Computed values

Calculations on Sr4ZrSn5O16 in Cm with r²SCANh yield a formation energy from the elements of -2.4 eV/atom.
With r²SCAN, we obtain for W2Mo5 in R-3m a bulk modulus B of 286 GPa.
Calculations on Sn on Y's site in Y2Ti3O9 in Pnma with the study of a defect (r²SCAN, against HSE06's band edges) yield a ΔEf of the defect at midgap under optimal growth conditions for its formation of -0.02 eV.
Calculations on the defect chalcopyrite zinc aluminum telluride (102) surface (against: ZnTe) with r²SCAN+rVV10 yield an IE (semilocal DFT) of 5.75 eV and a χ (semilocal DFT) of 3.70 eV.
Calculations on TmCu2Si2 in I4/mmm with r²SCAN (remark: 4f moments left out) yield a magnetization M of 0.0 μB per atom.
Calculations on kirschsteinite (CaFeSiO4) with r²SCAN+U (remark: the magnetic order is undecided) yield a magnetization M of 0.6 μB per atom.
Calculations on the YHf3N4 (0001) surface in P6_3/mmc with RPBE yield an Ead of N using RPBE of -0.44 eV.
With r²SCAN, we obtain for Bi8IrSi7O28 in P1 a volume of 14 Å³ per atom.